Simulation summary

At the r2SCAN meta-GGA level, Fe5O8 (F-43m) (remark: the magnetic order is undecided) shows a largest site-resolved magnetic moment of 3.72 μB, a μ_0M_s of 0.32 T, an abs(P(E_F)) of 77 % and a magnetic energy difference ΔE = E_other − E_FM (lowest-energy other order) of -203 meV per magnetic atom.
In experiments on GdFeNi4 (P6/mmm), the saturation moment per atom is 0.542 μB. According to r2SCAN meta-GGA, GdFeNi4 (Cmmm) has a largest site-resolved magnetic moment of 7.16 μB, a μ_0M_s of 0.39 T, an abs(P(E_F)) of 42 % and a magnetic energy difference ΔE = E_other − E_FM (lowest-energy other order) of -33 meV per magnetic atom.
At the r2SCAN meta-GGA level, Fe2Al2SiTe2 (C2/m) shows a largest site-resolved magnetic moment of 2.17 μB, a μ_0M_s of 0.00 T, an abs(P(E_F)) of 0.00 % and a magnetic energy difference ΔE = E_other − E_FM (lowest-energy other order) of -69 meV per magnetic atom.
At the r2SCAN meta-GGA level, CaMgMn2O4 (Cmmm) shows a largest site-resolved magnetic moment of 4.18 μB, a μ_0M_s of 0.00 T and a magnetic energy difference ΔE = E_other − E_FM (lowest-energy other order) of -88 meV per magnetic atom.